HSEsol predicts that HfNbWC2 in R3m has a density of electronic states g(E) within roughly 0.2 eV on either side of the Fermi level of 0.217 states/eV per atom. HSE06 hybrid DFT predicts that Ca4N2HI in R-3m has a CBM effective mass of 0.72 m0. OFR2 predicts that inverse Heusler Mn2CoSi in F-43m (remark: doubtful) has a density of electronic states g(E) within roughly 0.2 eV on either side of the Fermi level of 0.664 states/eV per atom, an avg. Fermi velocity v_F of 1.611 10⁵ m/s, a DOS spin polarization near E_F of 99.98 % and a largest local spin magnetic moment μ_spin of 2.656 Bohr magnetons. BEEF-vdW predicts that Au4Sn3 in I4/mmm has a ΔH_f of -0.1 eV atom⁻¹. DFT (PBEsol) gives CaAuP in Cmcm a maximum zone-centre phonon frequency ω_max of the modelled cell of 331.2 cm^-1. DFT-LDA gives Bi2H2ClI3 in P3m1 (remark: without LO-TO splitting) a top zone-centre optical mode of 760 cm^-1. HSE06 hybrid DFT gives Zr2Nb2CN in P2/m an atomic volume of 15 A^3/atom. rMS-RPBEl gives Al3B2P3Sb2 in R3m (lattice parameters set to Al3B2P3As2 values) a density of electronic states g(E) within roughly 0.2 eV on either side of the Fermi level of 0.141 states/eV per atom. HSE06+D3(BJ) gives ScSbSeTe2 in C2/m a calculated direct gap E_g,dir of 1.156 eV and a directionally averaged hole effective mass (harmonic mean) of 0.263 m0. r2SCAN meta-GGA gives MgHgS2 in Cm an atomic volume of 22 A^3/atom. MACE-MPA-0 (machine-learned potential) predicts that AgLa2 in P4/mmm has a bulk modulus K of 38 GPa. DFT (PBEsol) predicts that Pb2SeTe in P4/nmm (+2.4% equibiaxial strain in (001), other strain components zero) (remark: doubtful) has an E(ε) − E(0) of 14.12 meV per atom.